DFT results

* one fluorine atom introduced into the amorphous W<sub>4</sub>N structure, individual cell, highest-lying saddle on the easiest path for long-range transport, local environment: W at 2.03, 2.05, 2.38 Å: r2SCAN (remark: a learned potential made the glass) ω<sub>im</sub> of F in the fixed host, lowest of three modes 169 cm^-1, median of the three fluorine vibration frequencies in the frozen-host approximation 215 cm^-1, highest of the three normal-mode frequencies of fluorine in a rigid host 573 cm^-1